Calculated properties

According to r²SCAN+rVV10, scandium oxybromide (#59) (T/K = 600) has a lattice thermal conductivity along [010] of 3.9 W/(m·K).